| compound | symmetry | functional | result |
|---|---|---|---|
| HfNbN | P3m1 | r2SCAN | electrons per atom (filled shells, Hf 5d) 2.6; band centre from the Fermi level (filled shells, Hf 5d) -2.87 eV; electrons per atom (filled shells, Nb 4d) 3.9; band centre from the Fermi level (filled shells, Nb 4d) -2.57 eV; electrons per atom (filled shells, N 2p) 4.0; band centre from the Fermi level (filled shells, N 2p) -5.93 eV |
| Co3OF5 | P-1, triclinic | HSE06 | calculated least direct gap 2.65 eV |